Calculated properties

ZrTiPd (Cmcm) by GGA-PBEsol -> speed of sound (longitudinal, polycrystalline) 5.194 km s⁻¹, shear sound speed (polycrystalline) 2.553 km s⁻¹, ΘD (elastic) 328.4 K